When a single Mo adatom on the Cu(100) surface whose outermost layer is one-quarter Ti is calculated with RPBE (remark: the same calculation in r2SCAN+rVV10 missed its lab check on metal adatoms; the adatom is metastable, as it's lower once it enters or rearranges the surface; the added element's arrangement is assumed), the adatom adsorption energy, E$_{ads}$ = E(slab+atom) − E(slab) − E(atom) is -3.392 eV.

We ran harmonic transition-state theory on RPBE//rev-vdW-DF2 on the reaction Ta(CH3CH(CH2)CH3)Br4* + H* → TaBr4* + CH3CH(CH3)CH3* on Al-terminated Al3Ta(110) and found that its log10 of the forward rate constant in site⁻¹ s⁻¹ at 200 °C and unit coverages is 7.3, its log10 of the forward rate constant in site⁻¹ s⁻¹ at 300 °C and unit coverages is 8.4, its log10 of the forward rate constant in site⁻¹ s⁻¹ at 400 °C and unit coverages is 9.2 and its log₁₀(k_−1/s⁻¹), reverse step, per site with θ = 1 for each reacting adsorbate, T = 300 °C is -9.0.

When transition state 1 of the GeH$_{3}$-SiH$_{3}$ + OH⁻ reaction in water (Ge–Si scission, cluster model of SiGe) (3 further explicit waters, etchant at 1 mol/L, direct path with no adduct; at this point: Ge-O forms and Ge-Si breaks) is calculated with ωB97M-V/SMD//B3LYP-D4, the Wiberg bond index of the Ge–Si bond to the leaving group is 0.38, the IAO atomic charge at the Ge centre is 0.66 e, the leaving Si atom charge (IAO) is -0.16 e and the Wiberg bond order (WBO) of the forming germanium–oxygen bond is 0.54.

When the reaction [CH3O3S]* + MoO2Cl2 → Cl* + [CH3O3S]MoO2Cl* at a full inhibitor layer of methanesulfonic acid (bound by MeSO3H → CH3SO3* + ½ H2; 5.9 per nm²) on clean Mo(110) surface (slab cell with a surface area of 1.54 nm²) is calculated with optB88-vdW//r2SCAN+rVV10 (remark: not checked against measurements; the top may be a constrained point on the way into the layer), the TS energy relative to separated reactants is 0.99 eV and the activation barrier from the adsorbed state is 1.95 eV.

When CHCC(O)CHC on Ir(211) is calculated with r2SCAN+rVV10//rev-vdW-DF2 (remark: the same calculation in rev-vdW-DF2 missed its lab check), the formation energy relative to CH$_{4}$(g), H$_{2}$O(g) and H$_{2}$(g) is 5.89 eV.

When an In atom (bonded to 4 O at 2.04 to 2.16 Å) in amorphous In-Ga-Zn-O (In:Ga:Zn = 2:1:1) (quenched structure 3, no defects) is calculated with r2SCAN with semicore states (remark: such values missed their lab check, which had only other elements; a learned potential made the glass; the sign means little, as η is near 1), the ¹¹⁵In quadrupole coupling C_Q (eQV_zz/h) is -284 MHz.

We ran HSE06 on r2SCAN geometries on an O atom (neighbours Ga at 1.83 Å (which has 3 O), Ga at 1.90 Å (4 O), Zn at 2.14 Å (5 O); 2.95 Å from the defect) at an O vacancy (charge +1; the missing O was bonded to 2 Ga and 1 Zn; nearest metals Ga at 1.9 Å, Zn at 1.9 Å, Ga at 2.5 Å, Zn at 3.0 Å and Ga at 3.4 Å) in amorphous Ga-Zn oxide (Ga:Zn = 1:1) (remark: not checked against measurements; a learned potential made the glass; this form is never the stable one in HSE06) and found that its isotropic component of the ¹⁷O hyperfine tensor is -34.9 MHz, its principal value of A(¹⁷O) with the smallest magnitude is -21.2 MHz, its ¹⁷O hyperfine coupling A$_{yy}$ (intermediate-magnitude principal value) is -21.5 MHz and its largest-magnitude principal value of the ¹⁷O hyperfine tensor is -62.0 MHz.

When an O atom (bonded to 3 In and 1 Ga; 3.91 Å from the defect) at an O vacancy holding one H (charge -1; as H on metal; the missing O was bonded to 3 In; nearest metals In at 1.6 Å, In at 2.1 Å, In at 2.2 Å, Ga at 2.9 Å and Ga at 3.5 Å) in amorphous InGaZnO4 (cooled at 3 K/ps) is calculated with r2SCAN meta-GGA (remark: such values missed their lab check; a learned potential made the glass; metals trap two of the electrons, and in HSE06 such forms are almost never as stable as charge +1), the C_Q(¹⁷O) is -1.87 MHz and the asymmetry parameter η of the electric field gradient tensor is 0.59.

When a Zn atom (bonded to 4 O; 2.85 Å from the defect) at an O vacancy holding one H (charge -1; as H on metal; the missing O was bonded to 1 In and 2 Zn; nearest metals Zn at 1.9 Å, Zn at 1.9 Å, In at 2.5 Å, Zn at 3.0 Å and Ga at 3.1 Å) in amorphous In-Ga-Zn-O (In:Ga:Zn = 1:1:4) is calculated with r2SCAN meta-GGA (remark: such values missed their lab check; a learned potential made the glass; metals trap two of the electrons, and in HSE06 such forms are almost never as stable as charge +1; includes a lasting rearrangement of the glass), the electric quadrupole interaction constant C_Q(⁶⁷Zn) is 17.8 MHz and the asymmetry parameter η of the electric field gradient tensor is 0.16.

We ran r2SCAN with HSE06 band edges on the point defect Mn$_\text{Hf}$ in m-hafnium oxide (remark: this method missed its lab check on levels) and found that its zero-phonon transition energy for hole capture by the q = -2 defect is 3.00 eV, its relaxation energy for hole capture in charge state -2 is 1.08 eV, its average phonon energy ⟨ħω⟩ for hole trapping at a defect of charge -2 is 56 meV, its lower limit on the Huang–Rhys factor for hole capture by a center of charge -2 is 19.4, its classical hole capture barrier from the configuration coordinate diagram (initial charge -2) is 0.85 eV and its photoluminescence linewidth at 300 K for recombination of a valence-band hole with the defect in charge state -2 is 0.65 eV.

We ran transition-state theory on ωB97M(2)//PBE0-D3(BJ) on the gas-phase reaction SbH2(OiPr) → SbH3 + Me2CO (remark: not checked against measurements) and found that its log10 of the first-order rate coefficient at the high-pressure limit, in s⁻¹, at 200 °C is -11.7, its log10 of the first-order rate coefficient at the high-pressure limit, in s⁻¹, at 300 °C is -7.3 and its log10 of the first-order rate coefficient at the high-pressure limit, in s⁻¹, at 400 °C is -4.3.

When O at an interstitial site in amorphous In-Ga-Zn oxide (In:Ga:Zn = 10:1:1 at. ratio) (at a site where it rests at charge 0 as a peroxide ion, with O bonded to In at 2.13 Å, In at 2.20 Å, and O bonded to In at 2.14 Å, In at 2.29 Å, In at 2.47 Å, Fermi level at the conduction band minimum, against ½O2) is calculated with HISS (remark: a learned potential made the glass; not checked against measurements, and a related check on crystals missed; one site in one model), the defect formation energy, q = 0 is 0.95 eV and the defect formation energy, q = -2 is -1.35 eV.

When HMe-amd adsorbed on Al-terminated RuAl(100) (HMe-amd: N,N'-dimethylacetamidine) is calculated with RPBE//rev-vdW-DF2 (remark: the same calculation in rev-vdW-DF2 missed its lab check), the adsorption energy ΔE$_{ads}$ (exothermic negative) is -0.70 eV and the formation energy relative to CH$_{4}$(g), NH$_{3}$(g) and H$_{2}$(g) is 4.63 eV.

When solid Nb(acac)(OMe)2Cl2 (molecular solid, P21/c, 4 f.u. per primitive cell) is calculated with rev-vdW-DF2 (remark: this method missed its lab check on differences between like compounds; this functional's sublimation energies depend on the pseudopotentials), the energy of sublimation in the static-lattice approximation is 114.8 kJ mol⁻¹, the approximate solid-to-gas enthalpy change at 298 K (static energy change − 2RT) is 109.9 kJ mol⁻¹, the energy cost of breaking up the lattice into free molecules without geometry relaxation is 120.9 kJ mol⁻¹ and the molecular relaxation energy (gas-phase minimum minus isolated molecule at its crystal geometry) is -6.1 kJ mol⁻¹.

When MoSi$_{2}$ thermal ALD with alternating MoO$_{2}$Br$_{2}$ and SiH$_{4}$ pulses, MoO$_{2}$Br$_{2}$ first, on Si-terminated tetragonal MoSi$_{2}$(112) (doses: 10 Pa for 2 s then 100 Pa for 10 s, with 5 s purges) is calculated with a mean-field microkinetic model on RPBE//rev-vdW-DF2 (worse than guessing on published processes) (remark: this model missed its lab check; some by-products' volatility is assumed; saturation is unsure, as dense layers rebuild the surface; no growth of MoSi2, with solid SiO2 favoured; that may be false, as this functional puts deposition too far uphill; not yet steady), the net Mo gain per ALD cycle at a substrate temperature of 400 °C is 0.028 atoms/nm² and the net Si gain per ALD cycle at a substrate temperature of 400 °C is 0.056 atoms/nm².

We ran transition-state theory on optB88-vdW//r2SCAN+rVV10 (no better than guessing on published processes) on the initial uptake of (cyclopentadienyl)tris(dimethylamido)hafnium after the inhibitor diethyl sulfide (100 Pa; a layer with a one-molecule gap in each cell wherever it stays) on bare Cu(111) vs. a-SiO$_{2}$ (4.1 OH/nm²) (precursor supplied at 10 Pa) (remark: r2SCAN+rVV10 missed its lab check on sticking probabilities; first steps on ideal surfaces, not a film's selectivity; one patch of a glass that a learned potential made; the slab has a lower form; this approach missed its lab check on selectivity; uptake on Cu(111) is rough) and found that its decadic logarithm of the uptake rate ratio r(Cu(111))/r(SiO$_{2}$) at 150 °C is -0.1, its decadic logarithm of the uptake rate ratio r(Cu(111))/r(SiO$_{2}$) at 250 °C is -0.8 and its decadic logarithm of the uptake rate ratio r(Cu(111))/r(SiO$_{2}$) at 350 °C is -1.6.

When an ordered monolayer of the thiol C12H26S (R-SH → RS* + H*, R = dodecyl, H* on a surface anion) on clean GaN(10$\bar{1}$0) (coverage 4.06 molecules nm⁻², 2 per surface cell) is calculated with rev-vdW-DF2 (remark: this kind of calculation missed its lab check), the z$_{max}$(molecules) − z$_{max}$(uncoated surface), excluding H atoms is 12.8 Å.

We ran rev-vdW-DF2 on the reaction Rh(cod)(Cp)* → Rh(cyclo[CH2CH2CHCHCH2CHCHCH])(Cp)* + H* on Rh(111) precovered with 3.8 NH per nm² (1.57 nm² cell, cod: 1,5-cyclooctadiene) and found that its C-H separation at the saddle point for the dissociating bond is 1.54 Å, its imaginary frequency of the transition state (magnitude, rigid slab) is 864 cm-1, its q$_{Bader}$(ads) at the TS is 0.01 e and its zero-point energy correction to the forward activation energy is -0.20 eV.

We ran GGA-PBEsol on Ga/Ta co-substituted Pca2₁ ZrO$_{2}$ (Ga on 3.12% of cation sites, Ta on 3.12% of cation sites) (fully relaxed, single Zr$_{30}$GaTaO$_{64}$ SQS) (remark: not checked against measurements) and found that its ⟨ε$_{∞}$⟩ is 5.52.

We ran r2SCAN+rVV10 on a surface Co atom (bonded to 7 Si, and to S of the adsorbate; 0.2 Å below the adsorbate-free surface's top heavy atom) beside intact adsorbed SOCl2 on clean Si-Co-Si trilayer-terminated CoSi$_{2}$(111) (0.91 nm⁻² coverage) (remark: at best metastable, as a reacted form is lower) and found that its minimum bond distance r$_{min}$(Co–Si) is 2.30 Å, its d$_{max}$(Co–Si) is 2.65 Å and its r(Co_surf–S_ads) is 2.08 Å.

When adsorbed cyclo[C(C(C)(CH$_{2}$))CH(O)CC(C)CHCH] on the Ru(0001) surface is calculated with optB88-vdW//rev-vdW-DF2 (remark: the same calculation in rev-vdW-DF2 missed its lab check), the formation energy relative to CH$_{4}$(g), H$_{2}$O(g) and H$_{2}$(g) is 11.38 eV.

When the point defect Pd$_\text{Mg}$ in magnesium oxide (MgO) (lowest-energy configuration for each charge state) is calculated with r2SCAN meta-GGA (remark: the supercell may bias an open shell's anisotropy; not checked against measurements), the lowest (most negative or least positive) strain derivative of the formation energy among defect orientations, (001) biaxial tension, charge state +1, Fermi level at the valence band maximum is -89 meV/%, the biaxial strain coefficient of the defect formation energy ((001) plane, tensile positive), highest value over all orientations, charge state +1, Fermi energy at the valence-band edge is 6 meV/%, the strain derivative of the defect formation energy for uniaxial stress along [110] (tensile strain positive), charge state +1, E$_{F}$ at the VBM, minimum over defect orientations is -42 meV/% and the upper limit over orientations of the formation energy vs. tensile strain slope, uniaxial stress along [110], charge +1, Fermi energy at the valence band edge is 3 meV/%.

When the reaction B2H6(g) → BH3* + BH3(g) (dissociative adsorption) at the two atoms of one dimer (bare Si and bare Si) on 2×1-reconstructed Si(001), otherwise Br-terminated (lateral cell area of 2.36 nm²) is calculated with HSE06-D3(BJ)//r2SCAN+rVV10 with a CCSD(T) cluster correction (remark: not checked against measurements), the pre-reaction adsorption energy, negative when bound is -0.39 eV and the energy of reaction between isolated reactants and isolated products is -0.15 eV.

When the Ca interstitial defect in hydrogenated a-C with 36 at.% H (q = +1, E$_{F}$ = E$_{g}$/2 above the VBM, average of the lowest-energy sites of all cells) is calculated with DD-PBE0 on r2SCAN geometries (remark: not checked against measurements; the glass is a bond-switching model; the glass settled further in some cells; charge or spin leaves the guest in some cells), the dissolution energy with respect to a free Ca atom is -1.15 eV.